Simulation summary

- gas-phase reaction SnCl(OiPr)3 → Sn(OiPr)3 + Cl: a collision-limit estimate on ωB97M-V//PBE0-D3(BJ) (remark: not checked against measurements) log10 of an upper bound on the high-pressure rate constant in s⁻¹ (200 °C) -24.5, log10 of an upper bound on the high-pressure rate constant in s⁻¹ (300 °C) -17.3, log10 of an upper bound on the high-pressure rate constant in s⁻¹ (400 °C) -12.3